Relaxed structures from a DFT study of these cases:
- HfCl4 adsorbed on a full inhibitor layer of butanethiol (bound by BuSH + OH* → C4H9S* + H2O; 3.8 per nm²) on a disordered RuO2 layer on Ru(0001), with 3.8 OH per nm² (a model of ruthenium's native oxide)
- the reaction [C4H9S]* + HfCl4 → Cl* + [C4H9S]HfCl3 at a full inhibitor layer of butanethiol (bound by BuSH + OH* → C4H9S* + H2O; 3.8 per nm²) on a disordered RuO2 layer on Ru(0001), with 3.8 OH per nm² (a model of ruthenium's native oxide)
- HfCl4 adsorbed on a full inhibitor layer of butanethiol (bound by BuSH + OH* → C4H9S* + H2O; 3.8 per nm²), less one molecule per cell, on a disordered RuO2 layer on Ru(0001), with 3.8 OH per nm² (a model of ruthenium's native oxide)
- the reaction [C4H9S]* + HfCl4 → Cl* + [C4H9S]HfCl3 at a full inhibitor layer of butanethiol (bound by BuSH + OH* → C4H9S* + H2O; 3.8 per nm²), less one molecule per cell, on a disordered RuO2 layer on Ru(0001), with 3.8 OH per nm² (a model of ruthenium's native oxide)
- the reaction O-H* + HfCl4 → O-HfCl3* + HCl at a full inhibitor layer of butanethiol (bound by BuSH + OH* → C4H9S* + H2O; 3.8 per nm²), less one molecule per cell, on a disordered RuO2 layer on Ru(0001), with 3.8 OH per nm² (a model of ruthenium's native oxide)

They can include metastable forms and reference structures, such as a clean host or a free molecule. Learned potentials proposed many of the starting structures, and made any amorphous part.

A slab (C20H46O30Ru91S5, net moment 1.7 μB), relaxed in r2SCAN+rVV10 with the first 25 atoms held:
192
Lattice="13.485 0 0 -6.7425 11.6784 0 0 0 27.5" pbc="T T F"
Ru 1.348 0.779 6
Ru 4.045 0.779 6
Ru 6.742 0.779 6
Ru 9.439 0.779 6
Ru 12.136 0.779 6
Ru 0 3.114 6
Ru 2.697 3.114 6
Ru 5.394 3.114 6
Ru 8.091 3.114 6
Ru 10.788 3.114 6
Ru -1.349 5.45 6
Ru 1.348 5.45 6
Ru 4.045 5.45 6
Ru 6.742 5.45 6
Ru 9.439 5.45 6
Ru -2.697 7.786 6
Ru 0 7.786 6
Ru 2.697 7.786 6
Ru 5.394 7.786 6
Ru 8.091 7.786 6
Ru -4.046 10.121 6
Ru -1.349 10.121 6
Ru 1.348 10.121 6
Ru 4.045 10.121 6
Ru 6.742 10.121 6
Ru 5.389 1.557 8.035
Ru 1.344 3.898 8.029
Ru 6.74 3.868 8.035
Ru 9.42 3.875 8.023
Ru -2.673 6.23 8.011
Ru -0.017 6.245 8.033
Ru 2.721 6.238 8.047
Ru 5.393 6.232 8.044
Ru 8.087 6.253 8.021
Ru -4.046 8.551 8.04
Ru -1.342 8.573 8.047
Ru 1.352 8.568 8.034
Ru 6.744 8.563 8.025
Ru -5.373 10.92 8.043
Ru -2.706 10.89 8.044
Ru 0.004 1.543 8.063
Ru 8.092 1.536 8.085
Ru 10.778 1.528 8.088
Ru 2.683 1.563 8.079
Ru -1.36 3.894 8.053
Ru 4.043 3.896 8.056
Ru 4.073 8.594 8.083
Ru -0.011 10.9 8.073
Ru 2.713 10.887 8.099
Ru 5.389 10.914 8.068
Ru 6.771 5.403 10.038
Ru 9.438 5.437 9.991
Ru 1.339 5.52 10.033
Ru 6.671 0.766 10.148
Ru 8.116 3.037 10.131
Ru 5.374 3.092 10.105
Ru 10.737 3.09 10.067
Ru -0.027 3.176 10.069
Ru 4.088 5.473 10.131
Ru -2.694 7.732 10.078
Ru -0.014 7.792 10.117
Ru 2.762 7.793 10.104
Ru 8.16 7.779 10.14
Ru 1.243 10.025 10.145
Ru -3.988 10.058 10.111
Ru 6.827 10.221 10.052
Ru 1.313 0.829 10.178
Ru 12.173 0.837 10.19
Ru 4.046 0.866 10.155
Ru 9.41 0.855 10.247
Ru 2.604 3.158 10.152
Ru -1.3 5.448 10.177
Ru 5.412 7.705 10.168
Ru -1.316 10.119 10.174
Ru 4.243 10.067 10.291
O 2.582 10.733 11.407
O -0.673 4.234 11.732
O -2.75 9.827 11.836
O 8.844 2.147 11.885
O 9.493 5.113 11.874
O 6.818 5.096 11.981
O 1.189 5.966 12.031
O 6.531 0.62 12.113
O 4.047 1.345 12.054
O 2.222 3.398 12.105
O 5.567 7.483 12.149
O 2.959 7.948 12.076
O 1.32 0.988 12.222
O 12.035 1.159 12.153
O 8.414 7.618 12.194
Ru 6.83 8.949 12.228
O 5.081 9.982 12.235
Ru 4.112 3.278 12.343
O 4.112 5.31 12.291
Ru 6.516 11.387 12.425
Ru -3.892 11.505 12.358
Ru -0.271 7.39 12.639
Ru -3.009 7.954 12.632
Ru -2.186 5.42 12.692
Ru 1.652 9.322 12.655
Ru -0.846 10.467 12.815
Ru 7.077 2.347 12.905
O -5.369 10.241 12.882
Ru 0.83 4.424 13.189
Ru 8.196 5.789 13.161
O 10.899 3.597 13.283
Ru 5.746 5.996 13.31
Ru 2.642 6.38 13.27
O -1.415 8.624 13.534
O 5.502 3.222 13.559
O 8.109 3.935 13.81
O -0.579 5.756 13.778
O -3.432 6.427 13.816
O 1.251 7.772 13.824
O 0.694 10.435 13.811
Ru 11.845 2.017 14.032
Ru 9.451 2.502 14.039
O 0.01 2.943 13.998
O 10.318 0.816 14.218
H 4.409 7.902 14.202
S -2.514 11.396 14.275
O 4.287 6.962 14.409
O 7.142 6.598 14.518
S 13.141 0.154 14.777
H -3.789 9.422 14.841
H 4.534 10.32 14.809
S 2.318 4.76 14.918
S 7.512 1.488 14.996
H 6.469 8.838 15.347
H -2.034 4.95 15.36
C -3.062 10.045 15.374
H -2.181 9.433 15.577
C 5.272 10.633 15.552
H 6.937 3.704 15.707
H 4.832 2.231 15.783
H 0.376 5.847 15.773
S 10.73 2.753 16.007
H 9.005 5.123 16.023
C 6.058 9.473 16.143
C 6.887 2.724 16.184
C 1.303 5.508 16.24
H 2.24 7.425 16.2
C -2.436 4.527 16.277
H 4.735 11.187 16.328
H -4.58 11.147 16.434
H 4.314 8.284 16.561
C 5.478 2.392 16.65
C 9.813 5.287 16.742
H -3.433 6.355 16.679
H 6.921 9.864 16.692
C -3.665 10.588 16.659
H 6.312 6.791 16.827
H 4.82 4.419 16.89
H 1.077 4.688 16.929
C 2.001 6.657 16.941
H 7.595 2.707 17.018
H -1.639 4.547 17.027
C 5.206 8.632 17.088
H -4.614 8.715 17.141
H -2.97 11.296 17.123
H 5.488 1.454 17.217
H 2.843 2.879 17.249
H 2.952 6.325 17.373
C 4.896 3.514 17.505
C 5.965 7.432 17.64
H 0.155 7.551 17.568
C -3.96 9.447 17.63
H -3.025 8.918 17.849
H 4.855 9.268 17.909
C 1.109 7.259 18.022
H 1.961 9.249 17.957
C 3.527 3.145 18.059
H 9.171 3.876 18.244
C 9.342 4.955 18.155
H 6.841 7.754 18.212
H 5.582 3.754 18.325
H 8.37 5.432 18.313
H 5.337 6.834 18.305
H 3.083 3.97 18.621
H 3.594 2.284 18.729
C 1.751 8.467 18.691
H -5.545 10.433 18.736
H 0.874 6.496 18.773
C -4.593 9.931 18.926
H -2.21 4.898 19.165
C 10.312 5.409 19.24
H -2.983 6.483 19.165
H 2.698 8.196 19.164
H -3.942 10.644 19.436
H 1.102 8.892 19.459
H -4.784 9.103 19.612
H 9.916 5.208 20.236

A slab (C16ClH37O30Ru91S4, net moment 1.5 μB), relaxed in r2SCAN+rVV10 with the first 25 atoms held:
179
Lattice="13.485 0 0 -6.7425 11.6784 0 0 0 27.5" pbc="T T F"
Ru 1.348 0.779 6
Ru 4.045 0.779 6
Ru 6.742 0.779 6
Ru 9.439 0.779 6
Ru 12.136 0.779 6
Ru 0 3.114 6
Ru 2.697 3.114 6
Ru 5.394 3.114 6
Ru 8.091 3.114 6
Ru 10.788 3.114 6
Ru -1.349 5.45 6
Ru 1.348 5.45 6
Ru 4.045 5.45 6
Ru 6.742 5.45 6
Ru 9.439 5.45 6
Ru -2.697 7.786 6
Ru 0 7.786 6
Ru 2.697 7.786 6
Ru 5.394 7.786 6
Ru 8.091 7.786 6
Ru -4.046 10.121 6
Ru -1.349 10.121 6
Ru 1.348 10.121 6
Ru 4.045 10.121 6
Ru 6.742 10.121 6
Ru 5.384 1.559 8.045
Ru 1.346 3.896 8.03
Ru 6.743 3.86 8.033
Ru 9.423 3.86 8.032
Ru -2.672 6.231 8.003
Ru -0.015 6.247 8.028
Ru 2.72 6.24 8.043
Ru 5.391 6.237 8.036
Ru 8.091 6.254 8.012
Ru -4.046 8.553 8.039
Ru -1.343 8.57 8.048
Ru 1.353 8.567 8.035
Ru 6.742 8.561 8.023
Ru -5.372 10.92 8.041
Ru -2.705 10.894 8.044
Ru 0.004 1.541 8.062
Ru 8.093 1.537 8.087
Ru 10.772 1.535 8.099
Ru 2.678 1.567 8.082
Ru -1.366 3.889 8.058
Ru 4.043 3.898 8.06
Ru 4.077 8.591 8.088
Ru -0.011 10.898 8.074
Ru 2.714 10.887 8.103
Ru 5.391 10.911 8.07
Ru 6.773 5.406 10.007
Ru 9.442 5.438 9.975
Ru 1.341 5.517 10.027
Ru 6.831 10.202 10.05
Ru 6.655 0.76 10.145
Ru 4.03 0.868 10.15
Ru 5.398 3.087 10.124
Ru 10.746 3.087 10.107
Ru -0.025 3.171 10.072
Ru 4.082 5.473 10.115
Ru -2.697 7.73 10.076
Ru -0.017 7.791 10.118
Ru 2.766 7.79 10.106
Ru 8.159 7.783 10.132
Ru 1.242 10.021 10.147
Ru -3.979 10.055 10.111
Ru 1.305 0.822 10.179
Ru 9.402 0.836 10.249
Ru 12.166 0.827 10.176
Ru 8.097 3.017 10.161
Ru 2.614 3.174 10.163
Ru -1.3 5.445 10.156
Ru 5.415 7.7 10.186
Ru -1.321 10.113 10.164
Ru 4.247 10.057 10.291
O 2.589 10.721 11.405
O -0.633 4.291 11.708
O -2.792 9.825 11.844
O 6.841 5.11 11.931
O 9.483 5.196 11.851
O 8.677 2.034 11.957
O 1.181 5.977 12.029
O 6.415 0.656 12.094
O 4.002 1.345 12.061
O 2.257 3.368 12.118
O 2.97 7.932 12.083
O 1.305 0.96 12.231
O 12.007 1.067 12.155
O 4.071 5.281 12.235
O 5.591 7.46 12.18
O 8.419 7.628 12.198
Ru 6.827 8.936 12.233
O 5.08 9.956 12.233
Ru 4.162 3.24 12.398
Ru 6.534 11.338 12.447
Ru -3.897 11.502 12.38
Ru -0.284 7.397 12.645
Ru -3.005 7.951 12.644
Ru -2.188 5.43 12.67
Ru 1.65 9.302 12.654
Ru 6.868 2.523 12.799
O 10.86 3.447 12.781
Ru -0.859 10.507 12.831
O -5.362 10.208 12.923
Ru 8.18 5.817 13.149
Ru 0.812 4.444 13.196
Ru 5.711 5.886 13.278
Ru 2.638 6.346 13.254
O -1.421 8.641 13.538
O 5.491 3.694 13.633
O 8.11 3.942 13.661
Ru 11.794 2.032 13.842
Ru 9.429 2.517 13.81
O -0.611 5.739 13.764
O -3.439 6.404 13.815
O 1.253 7.758 13.822
O 0.688 10.428 13.797
O -0.032 2.924 13.879
O 10.292 0.892 14.212
H 4.439 7.788 14.268
S -2.521 11.406 14.291
O 4.277 6.844 14.418
O 7.082 6.527 14.504
H 4.389 10.412 14.706
S 13.051 0.174 14.777
S 7.462 1.544 14.815
H -3.722 9.383 14.849
S 2.4 4.659 14.856
H 6.215 8.837 15.324
C -3.069 10.067 15.403
C 5.101 10.691 15.486
Cl 10.736 3.228 15.727
H 6.975 3.722 15.71
H 0.308 6.706 15.708
H -2.172 9.514 15.692
H 4.867 2.267 15.796
C 6.945 2.71 16.117
C 5.787 9.483 16.104
H 4.55 11.262 16.239
H -4.691 11.177 16.28
H -0.205 5.18 16.4
C 1.919 5.48 16.419
H 3.923 8.434 16.389
C 0.5 6.007 16.521
H 2.666 6.275 16.513
C 5.566 2.333 16.635
C -3.793 10.642 16.609
H 5.777 6.764 16.72
H 6.632 9.808 16.717
H 7.705 2.629 16.9
C 4.816 8.686 16.973
H 5.61 1.334 17.085
H 4.854 4.291 17.146
H 0.86 8.672 17.128
H -4.804 8.803 17.089
H -3.152 11.379 17.105
H 2.12 4.737 17.195
H 2.991 2.599 17.529
C 5.444 7.416 17.53
C -4.17 9.539 17.595
C 5.028 3.334 17.651
H 4.47 9.329 17.79
C 0.255 6.72 17.852
H -0.816 6.934 17.921
H -3.264 9.002 17.897
H 2.115 7.844 18.046
C 1.039 8.021 17.989
H 4.736 6.861 18.149
H 6.313 7.652 18.15
C 3.741 2.83 18.291
H 5.779 3.525 18.425
H -5.786 10.63 18.551
H 0.488 6.051 18.688
C -4.877 10.089 18.826
H 3.923 1.912 18.856
H 0.753 8.564 18.891
H 3.315 3.562 18.98
H -4.234 10.787 19.366
H -5.158 9.291 19.515
